First-principles data

hydroxylated (-111) face of monoclinic-phase HfO2 with singly coordinated OH at 2.3 nm⁻² and bridging OH at 2.3 nm⁻², band of the Hf-Cl stretch of Cl bonded to Hf (mixed with the skeletal bend at Hf bonded to three Cl and three O; skeletal bend at Hf bonded to Cl and six O; one mode per cell) at the reacting site after the step O-H* + HfCl4 → O-HfCl3* + HCl, 1.3 nm² cell | r2SCAN+rVV10 (remark: the product may have lower forms; less sure, as it couples to atoms that were held) | participation of the named motion in the band 46 %
2×1-reconstructed (100) face of silicon with one hydrogen atom chemisorbed on every dimer atom, band of the bend of CH bonded to two C and Hf (mixed with the rock of CH3 bonded to N; the 3rd highest in wavenumber of 6 such; 2 modes per cell) at the reacting site after the step Si-H* + HfCp(NMe2)3 → Si-Hf(C5H5)(NMe2)2* + HNMe2, 1.2 nm² cell | r2SCAN+rVV10 (remark: the product may have lower forms) | participation of the named motion in the band 60 %
(0001) surface of β-Si3N4 bearing 6.0 NH2 and 6.0 NH per square nanometer, band of the antisymmetric deformation of CH3 bonded to O (mixed with the antisymmetric deformation of CH3 bonded to C; 2 modes per cell) at the reacting site after the step N-H* + Hf(MeCp)2Me(OMe) → N-Hf(MeCp)2(OMe)* + CH4, 1.5 nm² cell | r2SCAN+rVV10 (remark: the product may have lower forms) | participation of the named motion in the band 47 %
α-cristobalite SiO2(101) with 4.9 single silanols per nm², band of the bend of OH bonded to Si (mixed with the Si-O stretch of OH bonded to Si; motion of the slab's own bonds; the higher in wavenumber of 2 such; one mode per cell) at the reacting site after the step O-HfCl3* + H2O → O-HfCl2(OH)* + HCl (earlier: HfCl4 binds at O-H and loses Cl as HCl), 1.6 nm² cell | r2SCAN+rVV10 (remark: the product may have lower forms) | participation of the named motion in the band 33 %
NH2/H-terminated AlN(10-10) (one NH2 on each surface Al, one H on each surface N), band of the antisymmetric Hf-N stretch of N bonded to two C and Hf (mixed with the rock of CH3 bonded to N; one mode per cell) at the reacting site after the step N-H* + Hf(NMe2)4 → N-Hf(NMe2)3* + HNMe2, 0.9 nm² cell | r2SCAN+rVV10 (remark: noisy force constants; the product may have lower forms; less sure, as it couples to atoms that were held) | participation of the named motion in the band 21 %
α-Al2O3(0001) (hydroxylated, bridging OH: 15.3 nm⁻²), band of the skeletal bend at Al bonded to six O (mixed with the Hf-O stretch of O bonded to two Al and Hf; Al-O stretch of O bonded to two Al and Hf; one mode per cell) at the reacting site after the step O-H* + HfCl4 → O-HfCl3* + HCl, 1.4 nm² cell | r2SCAN+rVV10 (remark: the product may have lower forms) | participation of the named motion in the band 32 %
otherwise H-covered Ge(001)-2×1, with its top layer of Si, band of the bend of H bonded to two Si (mixed with the bend of SiH bonded to two Ge; the higher in wavenumber of 2 such; one mode per cell) at the reacting site after the step Cl* + H* → HCl(g) (with both atoms from the first of two neighbouring top atoms that aren't dimerised (SiH-Cl and SiH-H); each site atom also has an outer H), 2.6 nm² cell | r2SCAN+rVV10 (remark: the product may have lower forms) | participation of the named motion in the band 50 %
bare Mo(110), band of the up-and-down vibration of H bonded to three Mo (mixed with the in-plane vibration of H bonded to three Mo; one mode per cell) at the reacting site before the step Br* + H* → HBr (earlier: HBr dissociates at a bond to H), 1.1 nm² cell | r2SCAN+rVV10 | participation of the named motion in the band 69 %
clean Ru(0001) surface, band of the rock of CH3 bonded to Si (mixed with the rock of CH3 bonded to Ru and Si; one mode per cell) at the reacting site before the step Cl* + SiMe3* → SiMe3Cl (earlier: SiMe3Cl dissociates at its bond to Cl), 1.0 nm² cell | r2SCAN+rVV10 | participation of the named motion in the band 64 %